LDA on r²SCAN+rVV10 geometries run on a free-standing (-111) film of 6 cation layers cut from monoclinic (P21/c) Hf0.5Zr0.5O2, Hf and Zr in alternate planes, with 2 H2O taken up on each face, doped with 1 Ge for Hf per 44 Å² cell, dopants in the outermost cation layer at the face with the higher vacuum level before doping (remark: not checked against measurements; includes a lasting rearrangement of the host) finished: solution energy E_sol of Ge from rutile-type GeO2, with release of monoclinic HfO2 = 0.416 eV per Ge